DFT results

Crystal  Case  Theory  Remark  Barrier for 10 Å migration out of its deepest site [eV]
an extra Ge atom in organosilicate glass (SiCOH) with CH2 as a quarter of its bridges  charge 0, mean over cells  DFT-r2SCAN  not checked against measurements; the glass is a bond-switching model  2.59
additional tungsten atom in the amorphous Si₃N₄ matrix  net charge 0, mean of the cells  DFT-r2SCAN  not checked against measurements; a learned potential made the glass; the guest binds to a flaw of the glass in some cells; a saddle is unconfirmed; a lower path may be missing; the glass settles at the lowest site, which raises the barrier  5.13
additional potassium atom in the amorphous TeO₂ matrix  net charge 0, mean of the cells  DD-PBE0 on r2SCAN geometries  not checked against measurements; a learned potential made the glass; charge or spin leaves the guest in some cells; a lower path may be missing  1.89
additional tin atom in the amorphous HfO₂ matrix  net charge +2, mean of the cells  HSE06 on r2SCAN geometries  not checked against measurements; a learned potential made the glass; a lower path may be missing; the glass settles at the lowest site, which raises the barrier  4.03
an extra Rh atom in amorphous SrTiO3  charge 0, mean over cells  DFT-r2SCAN  not checked against measurements; a learned potential made the glass  1.45
an extra Sn atom in amorphous silicon oxycarbide with 9% C and no H  charge 0, mean over cells  DD-PBE0 on r2SCAN geometries  not checked against measurements; the glass is a bond-switching model; an electronic state is unsure; a lower path may be missing  3.46
additional iridium atom in the amorphous ZrO₂ matrix  net charge +1, mean of the cells  HSE06 on r2SCAN geometries  not checked against measurements; a learned potential made the glass; a saddle is unconfirmed  3.30
single Rb impurity in porous organosilicate glass (SiCOH) with methyl groups numbering two-thirds of the Si atoms  net charge +1, mean of the cells  r2SCAN+rVV10 on r2SCAN geometries  not checked against measurements; the glass is a bond-switching model  0.63
additional indium atom in the amorphous LaAlO₃ matrix  net charge +3, mean of the cells  r2SCAN+rVV10 on r2SCAN geometries  not checked against measurements; a learned potential made the glass; a lower path may be missing  3.45
added lanthanum atom in borosilicate glass with B:Si = 4:15  net charge +1, mean of the cells  HSE06 on r2SCAN geometries  not checked against measurements; the glass is a bond-switching model; a lower path may be missing; an electronic state is unsure  2.52
additional gallium atom in the amorphous La₂O₃ matrix  net charge +3, mean of the cells  PBEsol on r2SCAN geometries  not checked against measurements; a learned potential made the glass  3.13
additional zinc atom in the amorphous Ta₃N₅ matrix  net charge +2, mean of the cells  HSE06 on r2SCAN geometries  not checked against measurements; a learned potential made the glass; a lower path may be missing  2.94
additional nickel atom in the amorphous Hf₂Si₂O₅N₂ matrix  net charge 0, mean of the cells  DFT-r2SCAN  not checked against measurements; a learned potential made the glass  2.04
single Ir interstitial in silicon-rich amorphous SiN:H with 13% H content  net charge 0, mean of the cells  HSE06 on r2SCAN geometries  not checked against measurements; the glass is a bond-switching model; a lower path may be missing  4.33
additional manganese atom in the amorphous HfO₂ matrix  net charge +2, mean of the cells  PBEsol on r2SCAN geometries  not checked against measurements; a learned potential made the glass  2.72
additional tungsten atom in the amorphous Si₂N₂O matrix  net charge 0, mean of the cells  PBEsol on r2SCAN geometries  not checked against measurements; a learned potential made the glass; a lower path may be missing; charge or spin leaves the guest in some cells; the guest binds to a flaw of the glass in some cells  4.07
extra Ga atom in amorphous SiOₓ with x = 1.75  net charge +1, mean of the cells  DFT-r2SCAN  not checked against measurements; the glass is a bond-switching model  0.62
additional potassium atom in the amorphous HfO₂ matrix  net charge +1, mean of the cells  PBEsol on r2SCAN geometries  not checked against measurements; a learned potential made the glass; a lower path may be missing; may be too low, as a lower state was found  4.12
additional iridium atom in the amorphous Zr₂Al₂O₇ matrix  net charge 0, mean of the cells  DFT-r2SCAN  not checked against measurements; a learned potential made the glass  2.36
additional nickel atom in the amorphous TiSi₂O₆ matrix  net charge +2, mean of the cells  DD-PBE0 on r2SCAN geometries  not checked against measurements; a learned potential made the glass  1.66
additional nickel atom in the amorphous La₂Si₂O₇ matrix  net charge +1, mean of the cells  HSE06 on r2SCAN geometries  not checked against measurements; a learned potential made the glass; may be too low, as a lower state was found; a lower path may be missing  1.77
interstitial K in 42% H a-SiC:H  net charge +1, mean of the cells  PBEsol on r2SCAN geometries  not checked against measurements; the glass is a bond-switching model  1.34
additional nickel atom in the amorphous Ta₃N₅ matrix  net charge +2, mean of the cells  DD-PBE0 on r2SCAN geometries  not checked against measurements; a learned potential made the glass; a lower path may be missing; an electronic state is unsure  2.24
interstitial Ag atom in normal-density a-SiO₂ generated by bond switching  net charge +1, mean of the cells  r2SCAN+rVV10 on r2SCAN geometries  not checked against measurements; the glass is a bond-switching model  0.63
an extra Ir atom in amorphous AlN  charge +1, mean over cells  r2SCAN+rVV10 on r2SCAN geometries  not checked against measurements; a learned potential made the glass; a lower path may be missing; an electronic state is unsure  3.61